First-principles data

CrPdFe2Ni2 [Imm2] by AM05 (remark: not the ground state; doubtful: it includes the strain energy of another functional's geometry) → energy of mixing from CrPdNi4 and CrPdFe4 in the F-43m structure -18.63 meV/atom